Calculated properties

Lu2Si2O7 (lutetium disilicate) (space group C2/m), ε_biax = +1% in the (001) plane by PBE -> mean electron mass 0.46 electron masses
Al2B2N3P (space group P-6m2) by PBE+D3(BJ) -> mean electron mass 0.24 electron masses
ZrO2 (space group Pca21), -1.6% uniaxial strain along [001] by PBE (remark: doubtful) -> mean electron mass 1.38 electron masses
WGeO4 (space group Pnna) by r2SCAN -> mean electron mass 1.96 electron masses